Simulation summary

| formula | space group | case | method | remark | result |
|---|---|---|---|---|---|
| Ta2GaC MAX phase | P63/mmc | (0001) surface | the study of adsorption in HSE06 (starting from r2SCAN's structures) | on one of two sides that nearly tie | H2O adsorption energy (HSE06) -0.66 eV |
| triclinic Sr16SnGe7O32 | P1, #1 | - | r2SCANh | - | theoretical density 5.02 g/cm³; formation energy with respect to competing phases 21 meV per atom |
| monoclinic In15GaTe8S16 | Cm, #8 | - | HSEsol | - | net magnetic moment μ 0.00 μB/atom |
| ZnGeAsP | I212121 | - | r2SCAN+rVV10 | - | K0 80 GPa |